HISS run on GaInO4Zn (P2/m), (Sn_{Ga} + v_{Ga}) complex, ordered cations, spin moment of 1 μB in the +1 charge state and 2 μB in the 0 charge state, with the +1 state in a metastable geometry (remark: may be a broken-symmetry spin state; one charge is never the lowest (negative U); the spin is unsure; such values missed their lab check) finished: 0 K emission peak width (FWHM) for capture of a CBM electron by the +1 charge state = 0.51 eV
r2SCAN meta-GGA run on α-quartz O2Si, B_{i} center, M_tot = 0 μ_B at q = +1, M_tot = 1 μ_B at q = 0, metastable state at q = +1 (remark: one charge is never the lowest (negative U); such values missed their lab check) finished: 0 K emission peak width (FWHM) for capture of a CBM electron by the +1 charge state = 0.61 eV, free-to-bound emission linewidth at 0 K (hole capture in charge state 0) = 0.59 eV
DD-r²SCAN run on zircon-type HfO4Si, Sb_{Hf} center, net spin moment: 0 μB for charge -3, 1 μB for charge -4 (remark: one charge is never the lowest (negative U); such values missed their lab check) finished: free-to-bound emission linewidth at 0 K (hole capture in charge state -4) = 0.58 eV
DD-r²SCAN run on 4H-CSi (P6_3mc), (C_{i} + H_{i}) complex, net spin moment: 0 μB for charge +1, 1 μB for charge 0 (remark: such values missed their lab check) finished: 0 K emission peak width (FWHM) for capture of a CBM electron by the +1 charge state = 0.49 eV, free-to-bound emission linewidth at 0 K (hole capture in charge state 0) = 0.47 eV
HSE06 hybrid DFT run on monoclinic HfO2 (P2_1/c), (H_{i} + O_{i}) complex, M_tot = 1 μ_B at q = -2, M_tot = 0 μ_B at q = -3, metastable state at q = -2 (remark: one charge is never the lowest (negative U); the pair isn't bound at some charges; the host also self-traps holes; such values missed their lab check) finished: free-to-bound emission linewidth at 0 K (hole capture in charge state -3) = 0.54 eV
HISS run on wurtzite AlN (P6_3mc), Na_{Al} center, net spin moment: 1 μB for charge -1, 0 μB for charge -2 (remark: such values missed their lab check) finished: 0 K emission peak width (FWHM) for capture of a CBM electron by the -1 charge state = 0.62 eV, free-to-bound emission linewidth at 0 K (hole capture in charge state -2) = 0.58 eV
r2SCAN meta-GGA run on cubic Y2O3 (Ia-3), Sn on Y's site, on the Y site with 6 O neighbours at a mean 2.28 Å, net spin 1 μB at charge 0 and 0 μB at charge -1 (remark: one charge is never the lowest (negative U); the host also self-traps holes; such values missed their lab check) finished: free-to-bound emission linewidth at 0 K (hole capture in charge state -1) = 0.52 eV
r2SCAN meta-GGA run on monoclinic O2Zr (P2_1/c), Pd_{Zr} center, net spin moment: 0 μB for charge -2, 1 μB for charge -3 (remark: the host also self-traps holes; such values missed their lab check) finished: free-to-bound emission linewidth at 0 K (hole capture in charge state -3) = 0.59 eV
HISS run on α-Al2O3 (R-3c), Ta_{Al} center, net spin moment: 2 μB for charge 0, 3 μB for charge -1 (remark: such values missed their lab check) finished: free-to-bound emission linewidth at 0 K (hole capture in charge state -1) = 0.74 eV
HSE06 hybrid DFT run on zinc blende GeSi, (v_{Ge} + H_{i}) complex, ordered alloy, total magnetic moment 0 μB for q = -1 and 1 μB for q = -2 (remark: the same atoms are lower as another defect; the spin is unsure; such values missed their lab check) finished: free-to-bound emission linewidth at 0 K (hole capture in charge state -2) = 0.11 eV
DD-r²SCAN run on beta-Ga2O3, (v_{Ga} + H_{i}) complex, Ga site surrounded by 4 O atoms averaging 1.84 Å away, m_tot(q = -1) = 1 μB, m_tot(q = -2) = 0 μB, q = -1 not in its ground-state configuration (remark: such values missed their lab check) finished: 0 K emission peak width (FWHM) for capture of a CBM electron by the -1 charge state = 0.61 eV
HISS run on cubic O3Sc2, F_{O} center, net spin moment: 1 μB for charge 0, 0 μB for charge -1 (remark: such values missed their lab check) finished: free-to-bound emission linewidth at 0 K (hole capture in charge state -1) = 0.58 eV